At the DFT (r2SCAN) level, MoW3Ir2Ni2 [Fmm2, orthorhombic] shows a ΔE_f of -0.1 eV/atom. At the DFT (PBEsol) level, Zn4SSe2Te [P-4m2, tetragonal] shows a ΔE_f of -0.6 eV/atom. According to DFT (r2SCAN), CsK3NaH5 [Cm, monoclinic] has a ΔE_f of -0.2 eV/atom. According to DFT (PBEsol), Cr3VCN [Imm2, orthorhombic] has a ΔE_f of -0.4 eV/atom. At the DFT (PBEsol) level, Mg3Zn2O5 [R-3m, rhombohedral] shows a ΔE_f of -2.2 eV/atom. According to DFT (LDA), Mg5CdTeS2Se3 [Pmm2] has a ΔE_f of -1.1 eV/atom. According to DFT (PBEsol), AgAu3In8 [Pm-3m, cubic] has a ΔE_f of -0.2 eV/atom. At the HSE06+D3(BJ) level, Al4SeS5 [Cm, monoclinic] shows a ΔE_f of -1.3 eV/atom.